With HSEsol, we obtain for monoclinic Zn8Ge8Sb15P (C2) a ρ of 5.66 g/cm^3 and a formation energy ΔE_cp relative to the most competing phases of 28 meV atom⁻¹.

With r2SCAN, we obtain for cubic Ba2AuBi (Fm-3m) a ρ of 7.76 g/cm^3, a formation energy ΔE_cp relative to the most competing phases of 26 meV atom⁻¹ and a cohesive energy of the solid of 3.48 eV per atom.

With PBEsol, we obtain for Ba15MnHf16O48 (I4mm) a ρ of 8.30 g/cm^3 and a formation energy ΔE_cp relative to the most competing phases of 24 meV atom⁻¹.

With r2SCAN, we obtain for Ca2Al2SiO7 (P-421m) a ρ of 3.07 g/cm^3, a formation energy ΔE_cp relative to the most competing phases of 23 meV atom⁻¹ and a cohesive energy of the solid of 6.29 eV per atom. Experimentally, it has a density of 3.048 g/cm³ (gehlenite).

With r2SCAN, we obtain for orthorhombic Ba2Ge2Se5 (Pnma) a ρ of 4.96 g/cm^3, a formation energy ΔE_cp relative to the most competing phases of -7 meV atom⁻¹ and a cohesive energy of the solid of 4.03 eV per atom. In the lab, Ba2Ge2Se5 (orthorhombic) shows a density of 5.113 g/cm³ (calculated from X-ray cell).

Calculations on orthorhombic CaAu3Sn2 (Pnma) with r2SCAN yield a ρ of 9.97 g/cm^3, a formation energy ΔE_cp relative to the most competing phases of 57 meV atom⁻¹, a cohesive energy of the solid of 3.56 eV per atom and a Fermi-level density of states of 0.39 per eV per atom.

With optB88-vdW, we obtain for trigonal SnSb4Se4 (P-3m1) a ρ of 5.88 g/cm^3, a formation energy ΔE_cp relative to the most competing phases of 5 meV atom⁻¹ and a Fermi-level density of states of 0.03 per eV per atom.

Calculations on tetragonal Y2Pt2In (P4/mbm) with r2SCAN yield a ρ of 10.32 g/cm^3, a cohesive energy of the solid of 5.59 eV per atom and a Fermi-level density of states of 0.57 per eV per atom.

With PBEsol, we obtain for cubic Ni (Fm-3m) a ρ of 9.39 g/cm^3, a formation energy ΔE_cp relative to the most competing phases of 0 meV atom⁻¹ and a Fermi-level density of states of 1.67 per eV per atom. Experimentally, it has a density of 8.9 g/cm³ (fcc, 298 K).

With r²SCANh, we obtain for CaHg8Zn7O16 (C2/m) a ρ of 8.88 g/cm^3 and a formation energy ΔE_cp relative to the most competing phases of 68 meV atom⁻¹.

With r2SCAN, we obtain for tetragonal Ti2AlSb3 (P-4m2) a ρ of 6.62 g/cm^3, a formation energy ΔE_cp relative to the most competing phases of 57 meV atom⁻¹, a cohesive energy of the solid of 3.83 eV per atom and a Fermi-level density of states of 0.43 per eV per atom.

With r2SCAN, we obtain for alpha-Ti2Be17 a ρ of 2.48 g/cm^3, a formation energy ΔE_cp relative to the most competing phases of -36 meV atom⁻¹, a cohesive energy of the solid of 4.10 eV per atom and a Fermi-level density of states of 0.19 per eV per atom. Experiment gives it a density of 2.46 g/cm³ (rhombohedral, X-ray density).

With r2SCAN, we obtain for orthorhombic MgZn2O3 (Immm) a ρ of 5.33 g/cm^3, a formation energy ΔE_cp relative to the most competing phases of 364 meV atom⁻¹ and a cohesive energy of the solid of 3.90 eV per atom.

With revTPSS, we obtain for Y5Ge3 (P63/mcm) a ρ of 5.57 g/cm^3 and a Fermi-level density of states of 0.52 per eV per atom. Experiment gives it a density of 5.4 g/cm³ (hexagonal).

Calculations on Sc2RhGa (P4/mmm) with r²SCAN+rVV10 yield a ρ of 6.24 g/cm^3, a formation energy ΔE_cp relative to the most competing phases of 23 meV atom⁻¹, a cohesive energy of the solid of 5.18 eV per atom and a Fermi-level density of states of 0.52 per eV per atom.

With r2SCAN, we obtain for orthorhombic MnPd2 (Pnma) a ρ of 9.96 g/cm^3, a formation energy ΔE_cp relative to the most competing phases of -13 meV atom⁻¹, a cohesive energy of the solid of 4.26 eV per atom and a Fermi-level density of states of 0.20 per eV per atom.

With PBEsol, we obtain for monoclinic Nb11Ga4 (P2/m) a ρ of 8.59 g/cm^3, a formation energy ΔE_cp relative to the most competing phases of 33 meV atom⁻¹ and a Fermi-level density of states of 0.80 per eV per atom.

Calculations on orthorhombic TlCaBr3 (Pnma) with r2SCAN yield a ρ of 4.78 g/cm^3, a formation energy ΔE_cp relative to the most competing phases of 10 meV atom⁻¹ and a cohesive energy of the solid of 3.42 eV per atom.

Calculations on LiSnTe2 (R-3m) with r²SCAN+rVV10 yield a ρ of 5.83 g/cm^3, a formation energy ΔE_cp relative to the most competing phases of 18 meV atom⁻¹, a cohesive energy of the solid of 3.09 eV per atom and a Fermi-level density of states of 0.29 per eV per atom.

With r²SCAN+rVV10, we obtain for tetragonal BiOCl (P4/nmm) (no spin) a ρ of 7.76 g/cm^3 and a cohesive energy of the solid of 3.74 eV per atom. Measurements on BiOCl (P4/nmm) find a density of 7.72 g/cm³ (288 K).

Calculations on orthorhombic LiAg3O2 (Ibam) with r2SCAN yield a ρ of 7.18 g/cm^3, a formation energy ΔE_cp relative to the most competing phases of -26 meV atom⁻¹ and a cohesive energy of the solid of 3.31 eV per atom. Experiment gives it a density of 7.04 g/cm³.

Calculations on monoclinic AuNb2Se6 (C2/m) with r²SCAN+rVV10 yield a ρ of 6.98 g/cm^3, a formation energy ΔE_cp relative to the most competing phases of 20 meV atom⁻¹, a cohesive energy of the solid of 4.42 eV per atom and a Fermi-level density of states of 0.34 per eV per atom.

Calculations on trigonal Na8Tl7PbNi8F48 (P3) with r2SCAN yield a ρ of 5.39 g/cm^3, a formation energy ΔE_cp relative to the most competing phases of 39 meV atom⁻¹ and a cohesive energy of the solid of 3.78 eV per atom.

Calculations on monoclinic K2ZnI4 (P2_1/m) with r2SCAN yield a ρ of 3.67 g/cm^3, a formation energy ΔE_cp relative to the most competing phases of -9 meV atom⁻¹ and a cohesive energy of the solid of 2.46 eV per atom.

Calculations on cubic La4PdIn12 (Im-3m) with r2SCAN yield a ρ of 7.67 g/cm^3, a formation energy ΔE_cp relative to the most competing phases of -10 meV atom⁻¹, a cohesive energy of the solid of 3.50 eV per atom and a Fermi-level density of states of 0.25 per eV per atom.

With HSEsol, we obtain for rhombohedral Y7MnIn8Te16 (R-3m) a ρ of 5.91 g/cm^3 and a formation energy ΔE_cp relative to the most competing phases of 39 meV atom⁻¹.

Calculations on tetragonal RhZn8GaSi6Sb16 (I-4) (no spin) with HSEsol yield a ρ of 5.46 g/cm^3.

Calculations on tetragonal MgTaPd6 (P4/mmm) with r2SCAN yield a ρ of 11.53 g/cm^3, a formation energy ΔE_cp relative to the most competing phases of 8 meV atom⁻¹, a cohesive energy of the solid of 4.83 eV per atom and a Fermi-level density of states of 0.36 per eV per atom.

Calculations on orthorhombic Mg2GaSbN4 (Pmn2_1) with r2SCAN yield a ρ of 4.79 g/cm^3, a formation energy ΔE_cp relative to the most competing phases of 0 meV atom⁻¹ and a cohesive energy of the solid of 4.06 eV per atom.

Calculations on Sc8Co2Ru (C2/m) with r²SCAN+rVV10 yield a ρ of 4.55 g/cm^3, a formation energy ΔE_cp relative to the most competing phases of 41 meV atom⁻¹, a cohesive energy of the solid of 4.78 eV per atom and a Fermi-level density of states of 1.05 per eV per atom.

With r²SCAN+rVV10, we obtain for orthorhombic CsTbZnSe3 (Cmcm) a ρ of 5.54 g/cm^3 and a formation energy ΔE_cp relative to the most competing phases of -25 meV atom⁻¹. Experimentally, CsTbZnSe3 (Cmcm) has a density of 5.493 g/cm³ (orthorhombic, 153 K, X-ray density).

With r2SCAN, we obtain for rhombohedral Mg2AlCr3S8 (R-3m) a ρ of 3.08 g/cm^3, a formation energy ΔE_cp relative to the most competing phases of 1 meV atom⁻¹ and a cohesive energy of the solid of 4.22 eV per atom.